| Crystal | Space group | Theory | Result |
|---|---|---|---|
| monoclinic CdMg4O6Zn | C2/m, monoclinic | WC | heat of formation -2.33 eV atom⁻¹ |
| tetragonal NbPt8Ta | P4/m, tetragonal | PET-OMAD-S (machine-learned potential) | aggregate shear-wave velocity V_S 2.123 km/s; Θ_D (elastic) 286.0 K |